Compound  Symmetry  Case  Functional  Remark  Average in-plane stress (σ$_{xx}$ + σ$_{yy}$)/2 (tensile > 0) [GPa]
SrPbHf$_{2}$O$_{6}$  Pmm2  -3% biaxial strain in the (001) plane  DFT (PBE)  -  -6.877
ordered Ga$_{0.875}$Al$_{0.125}$As  Cm  +2% biaxial strain in the (100) plane, other dimensions held  DFT (PBE)  -  2.791
Ni$_{3}$Cu$_{5}$  Cm  +2.25% biaxial strain in the (001) plane, other dimensions held  DFT (PBEsol)  -  8.498
MgSiO$_{3}$ (magnesium metasilicate)  C2/m  +3% biaxial strain in the (100) plane, other dimensions held  DFT-LDA  -  11.99
In$_{5}$GaBi$_{6}$  P$\bar{4}$m2  -1.5% biaxial strain in the (100) plane  DFT (PBEsol)  -  -0.822
tetragonal PTO  P4mm  +2% biaxial strain in the (001) plane  DFT (PBEsol)  doubtful  3.791
ordered Hf$_{0.75}$Zr$_{0.25}$O$_{2}$  I$\bar{4}$2m  +2.4% biaxial strain in the (100) plane, other dimensions held  DFT (PBE)  -  6.886
PdAuSn8  C222  +3% biaxial strain in the (100) plane  r2SCAN meta-GGA  -  1.635